Simulation summary

* PdIrSi₂(100) slab (Pmn2₁, #31), 7.0 Å film: LDA ionization potential 4.83 eV
* wurtzite aluminium nitride(112̄0) slab, 7.8 Å film: PBEsol ionization potential 5.72 eV; vs measured: AlN (P63mc): ionisation energy = 9.5 eV (air-exposed epitaxial film, unchanged after sputter and anneal, synchrotron ARUPS)
* delafossite copper(I) gallium oxide(112̄0) slab, 7.4 Å film: PBEsol ionization potential 4.74 eV
* Mo₂SeSTe₂, nanosheet: rSCAN (remark: doubtful) ionization potential 5.96 eV
* MgSiO3 (C2/m), (100) surface, 15.5 Å film: PBEsol ionization potential 6.55 eV
* tetragonal strontium molybdate(VI), (001) face, 6.1 Å film: PBEsol ionization potential 7.10 eV
* cesium aluminum bromide (CsAlBr₄) (Pnma, #62), (001) face, 5.1 Å film: WC ionization potential 6.40 eV
* AlB3N3P (Cm), (010) surface, 7.0 Å film: vdW-DF-C09 ionization potential 5.10 eV
* orthorhombic indium(II) sulfide(001) slab, 5.9 Å film: HSE06 ionization potential 5.89 eV
* SiGe5P6, sheet: r2SCAN (remark: doubtful: the result may have an error that comes from the set-up or the analysis) ionization potential 5.95 eV
* SnSiGe₂(112̄0) slab (R3m, #160), 4.1 Å film, hydrogen-capped: PBE+D3(BJ) ionization potential 4.86 eV
* HgMg3S2Te2 (P3m1), (11-20) surface, 10.8 Å film: PBEsol ionization potential 5.25 eV